DFT results

r²SCAN+rVV10 predicts that LiAgSiF6 (P-31c, no. 163) has a modulus of rigidity of 17 GPa and a Young's modulus E of 46 GPa.
r²SCAN+rVV10 gives AgPbBr3 (Cmcm, no. 63) a modulus of rigidity of 11 GPa and a Young's modulus E of 30 GPa.
DFT (r2SCAN) predicts that NdCoAl4 (Pmma, no. 51) has a modulus of rigidity of 71 GPa and a Young's modulus E of 172 GPa.
DFT (r2SCAN) gives Ag6GeO4(SO4) (I4_1/amd, no. 141) a modulus of rigidity of 21 GPa and a Young's modulus E of 59 GPa.
DFT (r2SCAN) gives CsPd5As3 (Cmcm, no. 63) a modulus of rigidity of 34 GPa and a Young's modulus E of 86 GPa.
DFT (r2SCAN) gives Ta2Re3Mn (P63/mmc) a modulus of rigidity of 95 GPa and a Young's modulus E of 255 GPa.
DFT (r2SCAN) gives Cu2GaS3 (Cc, no. 9) a modulus of rigidity of 32 GPa and a Young's modulus E of 85 GPa.
DFT-PBEsol gives ZrAu3 (Pmmn, no. 59) a modulus of rigidity of 54 GPa and a Young's modulus E of 148 GPa.
r²SCAN+rVV10 gives La2PbHO (P4/nmm, no. 129) a modulus of rigidity of 25 GPa and a Young's modulus E of 66 GPa.
r²SCAN+rVV10 predicts that Ti4NiAg (P4/mmm) has a modulus of rigidity of 57 GPa and a Young's modulus E of 150 GPa.
r²SCAN+rVV10 gives SrAu2In2 (Pnma, no. 62) a modulus of rigidity of 22 GPa and a Young's modulus E of 59 GPa.
DFT (r2SCAN) predicts that NaPt3B (P6/mmm) has a modulus of rigidity of 43 GPa and a Young's modulus E of 119 GPa.